Computed values

We ran rVV10 on TaWSSe3 in P3m1 (-2.4% biaxial strain in the (11-20) plane) and found that its strain normal to the (11-20) plane is 1.180 %. When HfZnH$_{6}$ in R$\bar{3}$m, rhombohedral (under 20 GPa pressure) is calculated with DFT (PBEsol), the density of states within about 0.2 eV of the Fermi level is 0.085 states/eV per atom. We ran EAM (force field) on CoPtAl2 in P4/mmm (at 6 GPa) and found that its volume is 13.3 Å³ per atom. When Co$_{6}$HfGe$_{6}$ in P6/mmm, hexagonal (under uniaxial strain of -2.4% in the [1$\bar{1}$00] direction) is calculated with DFT (PBE), the density of states within about 0.4 eV of the Fermi level is 0.739 states/eV per atom, the energy relative to the unstrained cell is 6.532 meV/atom and the uniaxial stress, positive in tension is -6.553 GPa. We ran HSE06@PBE on PtHfS$_{4}$ in P2/m, monoclinic and found that its calculated smallest direct gap is 1.779 eV. We ran DFT (r2SCAN) on a two-dimensional crystal of Ga$_{3}$As$_{3}$H$_{2}$ (remark: doubtful) and found that its electron affinity is 2.63 eV. We ran DFT (PBEsol) on Ni$_{4}$Co$_{3}$Ge$_{4}$ in P3m1, trigonal ((11$\bar{2}$0) biaxial strain, ε = -1%) and found that its calculated band gap is 0.00 eV. We ran BKS (force field) on SiO$_{2}$ in Cmce, orthorhombic (under uniaxial strain of +1.5% in the [010] direction) and found that its energy relative to the unstrained cell is 0.899 meV/atom and its uniaxial stress, positive in tension is 1.251 GPa. When ordered Cd$_{0.2}$Hg$_{0.2}$Zn$_{0.6}$S in R3m, rhombohedral ((11$\bar{2}$0) biaxial strain, ε = -1.5%) is calculated with Stillinger-Weber (force field), the energy relative to the unstrained cell is 4.420 meV/atom and the mean in-plane stress, positive in tension is -2.222 GPa. We ran HSE06@PBE on B3P2Sb in Imm2 and found that its calculated smallest direct gap is 1.455 eV. We ran MACE-MPA-0 (machine-learned potential) on ordered Sn$_{0.2}$Ge$_{0.7}$Si$_{0.1}$ in R3m, rhombohedral and found that its lowest optical phonon at the zone centre (negative if imaginary) is 33.41 cm⁻¹. When Co2Cu3 in R-3m (+3% biaxial strain in the (0001) plane, other dimensions held) is calculated with EAM (force field), the energy relative to the unstrained cell is 19.47 meV/atom and the mean in-plane stress, positive in tension is 8.254 GPa.